We ran PBE0 on ScGe₂NbO₈ [I4̄, #82] and found that its calculated width of the largest electronic gap close to EF is 5.308 eV and its calculated occupied-unoccupied gap is 5.308 eV.
We ran HSE06@PBE on the neutral oxygen vacancy (site 6 of 6) in ordered Hf₀.₇₅Zr₀.₂₅O₂ [Pmm2, #25] (periodic cell with 24 atoms) and found that its calculated width of the largest electronic gap close to EF is 3.486 eV and its calculated occupied-unoccupied gap is 2.139 eV.
When indium incorporated on the silicon sublattice in HfSiC₂ [R3m, #160] (x_In = 14.3%) is calculated with PBE0 (remark: doubtful: the k-points may have missed a band edge, or a crossing of bands), the calculated width of the largest electronic gap close to EF is 2.054 eV.
We ran DFT (PBEsol) on yttrium incorporated on the magnesium sublattice in MgCd₂ZnO₄ [Pm, #6] (on 1 of 4 sublattice sites) and found that its calculated width of the largest electronic gap close to EF is 0.484 eV and its calculated occupied-unoccupied gap is 0.000 eV.